DFT results

[r²SCAN] ordered Hf₁.₅Ti₁.₅N₂ (No. 155), under 8 GPa pressure: relative volume variation = -3.191 %